Simulation summary

Task: estimate the r²SCAN+rVV10 result for the reaction Si(nPr)(OMe)3 → Si(nPr)(OMe)2* + OMe* (Si(nPr)(OMe)3 = trimethoxy(propyl)silane) on Pt (111), bare (1.07 nm² periodic slab model) (remark: not checked against measurements; its electronic state is in doubt).
Answer: ΔE_rxn (separated reactants → adsorbed products) -0.86 eV

Task: estimate the RPBE//r²SCAN+rVV10 result for the reaction Al(iBu)3 → Al(iBu)2* + iBu* (Al(iBu)3 = triisobutylaluminium) on Mo (110), bare (1.54 nm² periodic slab model) (remark: not checked against measurements).
Answer: ΔE_rxn (separated reactants → adsorbed products) -0.76 eV

Task: estimate the RPBE//rev-vdW-DF2 result for the reaction RuO(chd)* → RuO* + chd* on Ru(10-15) (chd: 1,3-cyclohexadiene) (remark: this method puts whole depositions too far uphill).
Answer: reaction energy at infinite separation of the adsorbed species -0.64 eV

Q: What does optB88-vdW//r²SCAN+rVV10 give for the reaction Hf(NEtMe)4 → C12H31HfN4* + H* (by C-H scission; Hf(NEtMe)4 = tetrakis(ethylmethylamido)hafnium) at a full inhibitor layer of butylphosphonic acid (bound by BuPO3H2 → PC4H10O3* + ½ H2; 5.4 per nm²), less one molecule per cell, on W (110), bare (1.48 nm² periodic slab model) (remark: not checked against measurements; the reference layer relaxed to a lower form)?
A: The ΔE_rxn (separated reactants → adsorbed products) is 1.55 eV.

Q: What does rev-vdW-DF2 give for the reaction Rh(acac)3* → Rh(acac)2* + acac* on Si-terminated MnP-type RhSi(011) (axes b < a < c) (acac: acetylacetonate) (remark: this method puts whole depositions too far uphill)?
A: The reaction energy at infinite separation of the adsorbed species is -3.26 eV.

Q: What does RPBE//rev-vdW-DF2 give for the reaction Ir(MeCp)(cod)* → Ir(cyclo[C(CH2)CHCHCHCH])(cod)* + H* on Ir(211) (cod: 1,5-cyclooctadiene) (remark: this method puts whole depositions too far uphill)?
A: The reaction energy at infinite separation of the adsorbed species is -0.77 eV.

Task: estimate the RPBE//rev-vdW-DF2 result for the loss of one O atom from adsorbed CH3C(CH3)(O)N to the Cu(111) surface, leaving CH3C(CH3)N* and O* (remark: not checked against measurements).
Answer: reaction energy at infinite separation of the adsorbed species -0.75 eV

Task: estimate the RPBE//rev-vdW-DF2 result for the reaction Hf(CH3NCH2)(N(CH3)2)* → Hf(N(CH3)2)* + CH3NCH2* on Si-terminated HfSi(210) (axes b < c < a) (remark: this method puts whole depositions too far uphill).
Answer: reaction energy at infinite separation of the adsorbed species 1.46 eV

Task: estimate the optB88-vdW//r²SCAN+rVV10 result for the reaction Ru(C6H6)(chd) → Ru(C6H6)* + chd (with further changes of bonds; Ru(C6H6)(chd) = (benzene)(1,3-cyclohexadiene)ruthenium) on non-crystalline SiO2 with 4.1 surface OH groups per square nanometer (1.45 nm² periodic slab model) (remark: not checked against measurements; one patch of a glass that a learned potential made; other bonds change too; the slab has a lower form).
Answer: energy of the separated products relative to the separated reactants 1.12 eV

Q: What does rev-vdW-DF2 give for the loss of one H atom from adsorbed RhH(PF3) to the Rh(111) surface, leaving Rh(PF3)* and H* (remark: this method puts whole depositions too far uphill; a ligand is bound by another atom than usual)?
A: The reaction energy at infinite separation of the adsorbed species is 0.19 eV.

Task: estimate the rev-vdW-DF2 result for the surface reaction [Al(N(CH3)2)Cl]_ad → [Al(N(CH3)2)]_ad + Cl_ad on γ-TiAl(110) terminated by Al (remark: this method puts whole depositions too far uphill).
Answer: reaction energy at infinite separation of the adsorbed species 0.81 eV

Q: What does PBE0-D3(BJ) on r²SCAN+rVV10 geometries give for the reaction Zr-O + NH3 → Zr-NH2 + H-O of one molecule with one Zr-O bond in glassy ZrO2 (one bond selected for low E_TS, r = 2.03 Å, CN(attacked Zr) = 7 O, CN(leaving O) = 3 Zr, θ(Zr–O–Zr) = 106° and 110° relative to the bond) (remark: the same calculation in r2SCAN+rVV10 missed its lab check on reaction energies; a learned potential made the glass; other bonds change too; the search is unsure in glasses with a metal; the attacked bond doesn't fully break)?
A: The energy of reaction from the separated gas molecule and glass, negative when energetically favored is -0.19 eV.

Task: estimate the RPBE//rev-vdW-DF2 result for Al(CH3)3* + TiBr4* → Al(CH3)3Br* + TiBr3* on Al3Ti(110) (Al termination) (remark: this method puts whole depositions too far uphill; the program warned about an electronic state).
Answer: reaction energy at infinite separation of the adsorbed species 0.09 eV

Task: estimate the rev-vdW-DF2//r²SCAN+rVV10 result for the reaction SiH2CH3* + H* → SiH2* + CH4(g) (elimination from an adsorbed fragment; the group's CH3 leaves with the other site's H) at two bonded surface atoms (Si-SiH2CH3 and Si-H) on otherwise hydrogen-terminated Si(110) surface (computational cell spanning 1.25 nm^2) (remark: not checked against measurements; the path's product lies well above the lowest).
Answer: reaction energy (to the adsorbed products, before desorption) 1.92 eV

Q: What does ωB97M-V//r²SCAN+rVV10 give for the etch step *HfBr3 + HBr(g) → *HfBr3-Br + H (on 1 O) (HBr splitting its H-Br bond; once the site has reacted with 3 HBr) on bare amorphous HfO2 (1.19 nm² cell) (remark: not checked against measurements; a surface atom is also pulled from its site; one patch of a glass that a learned potential made; other bonds change too; the product isn't quite the equation's)?
A: The reaction energy ΔE_r from the isolated reactants to the product is -1.50 eV.

Task: estimate the r²SCAN+rVV10//rev-vdW-DF2 result for AlH2(N(CH3)3)* → AlH(N(CH3)3)* + H* on Al/Ir-terminated IrAl(110) (remark: this method puts whole depositions too far uphill; a bond is so stretched that an adsorbate may be little more than its pieces).
Answer: reaction energy at infinite separation of the adsorbed species -0.31 eV